Calculated properties

| Formula | System | Theory | Remark | Shift of the vacuum level by the adsorbate (relative to the adsorbate-free surface) [eV] |
|---|---|---|---|---|
| fluorinated monoclinic HfO2(-111), with 18.3 F per nm² | intact adsorbed CF3COOH, coverage 0.76 per nm² | r2SCAN on r2SCAN+rVV10 geometries | the surface is metastable, as it has a lower form; a bond of the surface opens | -0.25 |